First-principles data

formula; symmetry; case; method; volume [Å³/atom]
SiGeO4; P1, No. 1; +1% biaxial strain parallel to (100); r2SCAN meta-GGA; 13.2
ZnCd3Se4; P-43m; -; r2SCAN meta-GGA; 27.2